Within DFT-r2SCAN, the Ca 2p core level of PtCa2Ge3 [P6/mmm, hexagonal] (reference: calcium, in space group 225) is found to have a Fermi-level-referenced binding energy (BE) of 345.70 eV, a core-level ΔE_b of -0.50 eV, a ΔBE (initial-state contribution) of -1.12 eV and a screening contribution to the core-level shift of 0.61 eV. The Ti 2p core level of ordered TiGe0.5Si1.5 [C2221, orthorhombic] (reference: titanium, in space group 194) was studied in DFT-r2SCAN, where its Fermi-level-referenced binding energy (BE) equals 453.54 eV, its core-level ΔE_b equals -0.26 eV, its ΔBE (initial-state contribution) equals -0.43 eV and its screening contribution to the core-level shift equals 0.17 eV. The Ir 4f core level of Ir2YLa3 [C2/m, monoclinic] (reference: iridium, in space group 225) was studied in DFT-r2SCAN, where its Fermi-level-referenced binding energy (BE) equals 59.91 eV, its core-level ΔE_b equals -0.89 eV, its ΔBE (initial-state contribution) equals -1.29 eV and its screening contribution to the core-level shift equals 0.39 eV. Within DFT-r2SCAN, the Pt 4f core level of L10 NiPt [P4/mmm] (reference: platinum, in space group 225) is found to have a Fermi-level-referenced binding energy (BE) of 71.49 eV, a core-level ΔE_b of 0.42 eV, a ΔBE (initial-state contribution) of 0.10 eV and a screening contribution to the core-level shift of 0.32 eV.